defect chalcopyrite Al2HgTe4 by DFT (r2SCAN) → calculated band gap 1.54 eV
BaNb2O6 in C2221, (100) surface by DFT (r2SCAN) → surface energy 0.95 J/m2
monoclinic YLiO2, (10-1) face by DFT (r2SCAN) → ionization energy 5.25 eV
Lu5Se4 in R-3m by DFT (r2SCAN) → largest atomic moment 0.06 μB, magnetisation 0.02 T, size of the spin polarisation at Fermi level 1 %